Simulation summary

compound; symmetry; system; method; remark; equilibrium-vacancy diffusion activation energy with μ_Si set to bulk Si [eV]
titanium silicon carbide (Ti3SiC2); P63/mmc, hexagonal; Sn diffusing by the vacancy mechanism, replacing silicon, with a silicon-site vacancy as its partner; r2SCAN; "this method missed its lab check; diffusion in real samples may be far faster"; 2.84